Computed values

When the (0001) surface of BiGaTeO6 (P-31c) is calculated with DFT (r2SCAN), the r2SCAN E_ads(H₂, molecular) is -0.08 eV. We ran DFT (r2SCAN) on the LaMn₂PN (112) surface (Cmcm, No. 63) and found that its r2SCAN E_ads(H₂, molecular) is -0.11 eV. When the Aurivillius-phase CaBi₂Ta₂O₉ (100) surface (Cmc2₁, No. 36) is calculated with DFT (r2SCAN), the r2SCAN E_ads(H₂, molecular) is -0.08 eV. We ran DFT (r2SCAN) on the ZrTi₂O (021) surface (Cmmm, No. 65) and found that its r2SCAN E_ads(H₂, molecular) is -0.45 eV. When the Mg₃BiSb (112̄0) surface (P3m1, No. 156) is calculated with DFT (r2SCAN), the r2SCAN E_ads(H₂, molecular) is -0.15 eV. We ran DFT (r2SCAN) on the LaMg₆Ge₂ (011̄3) surface (P3̄m1, No. 164) and found that its r2SCAN E_ads(H₂, molecular) is -0.11 eV. We ran DFT (r2SCAN) on the YCo₂Ge₂ (001) surface (I4/mmm, No. 139) and found that its r2SCAN E_ads(H₂, molecular) is -0.14 eV. We ran DFT (r2SCAN) on the CsScW₂O₈ (0001) surface (P3̄m1, No. 164) and found that its r2SCAN E_ads(H₂, molecular) is -0.07 eV. We ran DFT (r2SCAN) on the (101) surface of Cu2Al2TeS3 (C2) and found that its r2SCAN E_ads(H₂, molecular) is -0.05 eV. We ran DFT (r2SCAN) on the La₉Sb₅O₅ (001) surface (P4/n, No. 85) and found that its r2SCAN E_ads(H₂, molecular) is -0.08 eV. We ran DFT (r2SCAN) on the (103) surface of UCo2Si2 (I4/mmm) and found that its r2SCAN E_ads(H₂, molecular) is -0.17 eV. We ran DFT (r2SCAN) on the (001) surface of SrTi2Nb2O6 (P4/mmm) and found that its r2SCAN E_ads(H₂, molecular) is -0.10 eV. We ran DFT (r2SCAN) on the zinc blende MgTe (110) surface and found that its r2SCAN E_ads(H₂, molecular) is -0.10 eV. When the Mo₃Mn₃C (111) surface (Fd3̄m, No. 227) is calculated with DFT (r2SCAN), the r2SCAN E_ads(H₂, molecular) is -0.40 eV. We ran DFT (r2SCAN) on the (102) surface of MgHgZn2Se4 (I-42m) and found that its r2SCAN E_ads(H₂, molecular) is -0.12 eV. When the (001) surface of Hf2Zn (I4/mmm) is calculated with DFT (r2SCAN), the r2SCAN E_ads(H₂, molecular) is -0.43 eV. When the perovskite GdTiO₃ (100) surface is calculated with DFT (r2SCAN), the r2SCAN E_ads(H₂, molecular) is -0.13 eV. We ran DFT (r2SCAN) on the Sc₄TaN₅ (312̄) surface (C2/m, No. 12) and found that its r2SCAN E_ads(H₂, molecular) is -0.10 eV. We ran DFT (r2SCAN) on the ordered Mg₀.₂Zn₀.₈Se (112̄0) surface (P3m1, No. 156) and found that its r2SCAN E_ads(H₂, molecular) is -0.13 eV. We ran DFT (r2SCAN) on the ZrNbB₂ (001) surface (Amm2, No. 38) and found that its r2SCAN E_ads(H₂, molecular) is -0.53 eV. We ran DFT (r2SCAN) on the Lu₃Tl (101̄0) surface (P6₃/mmc, No. 194) and found that its r2SCAN E_ads(H₂, molecular) is -0.16 eV. We ran DFT (r2SCAN) on the LaIr₂O₆ (0001) surface (P3̄1m, No. 162) and found that its r2SCAN E_ads(H₂, molecular) is -0.16 eV. When the BaLa₂O₄ (001) surface (Pnma, No. 62) is calculated with DFT (r2SCAN), the r2SCAN E_ads(H₂, molecular) is -0.10 eV. We ran DFT (r2SCAN) on the CaIn₅O₈ (100) surface (P4₃32, No. 212) and found that its r2SCAN E_ads(H₂, molecular) is -0.09 eV.